First-principles data

According to ωB97M-V without VV10//ωB97X-D3(BJ), gaseous GeOI (name: iodooxogermanium) (remark: not checked against measurements) has a mean static electronic polarizability ⟨α⟩ of 11.0 Å³.
According to one-shot HSE06 on r²SCAN+rVV10 orbitals and geometries, a free-standing (111) slab of polar orthorhombic (Pca21) Hf0.5Zr0.5O2 with 6 cation layers (polar axis along c, alternating Hf/Zr layers, 2 OH⁻ added to the positive face and 2 H⁺ to the negative face per 1×2 cell (91 Å²)) (remark: not checked against measurements) has a surface energy σ (mean of both faces, relative to the crystal and free H2O at 0 K) of 0.9 J m-2, a ΔE vs. bulk m-phase (P21/c) and free H2O at 0 K of 288.9 meV per cation, a ΔE_bulk of the parent phase relative to the m-phase (P21/c) of 66.1 meV per cation and a ΔE_rxn per pair of charges added to the faces (clean-slab reference, H2O consumed, exothermic if negative) of -2.142 eV.
According to DFT-r2SCAN, antimony replacing silicon (Sb(Si)) in β-silicon nitride (total spin moment of 1 μB in the 0 charge state and 0 μB in the -1 charge state, with a metastable structure in the -1 charge state) (remark: one charge is never the lowest (negative U); such values missed their lab check) has an E(q = 0, R_eq of q = -1) − E(q = 0, R_eq of q = 0) of 1.09 eV, a S (q = 0, from the q = -1 geometry) of 31, an effective phonon energy at charge 0, 0/-1 configuration coordinate of 30 meV, an E(q = -1, R_eq of q = 0) − E(q = -1, R_eq of q = -1) of 1.11 eV, a S (q = -1, from the q = 0 geometry) of 26 and an effective phonon energy at charge -1, 0/-1 configuration coordinate of 37 meV.
According to DFT-r2SCAN, an O atom (neighbours Zn at 1.97 Å (which has 4 O), Ga at 1.99 Å (3 O), Ga at 2.01 Å (4 O), Zn at 2.11 Å (4 O); 4.8 Å from the defect) at an O vacancy holding one H (charge 0; as H on metal; the missing O was bonded to 2 Ga and 1 Zn; nearest metals Ga at 1.8 Å, Zn at 2.0 Å, Ga at 2.9 Å, Zn at 3.0 Å and Zn at 3.1 Å) in amorphous Ga-Zn oxide (Ga:Zn = 1:1) (remark: a learned potential made the glass; this form is never the stable one in HSE06) has a l = 0 component of the spin population in the atom's PAW augmentation sphere of 0.008 electrons and a p contribution to the atom's net spin in its projector augmented-wave (PAW) sphere of 0.055 electrons.